Calculated properties

SbY (P63/mmc, hexagonal) by r2SCAN+rVV10 → formation energy -1.36 eV per atom; vs measured: SbY (NaCl type, Fm-3m): formation enthalpy = -53 kcal/mol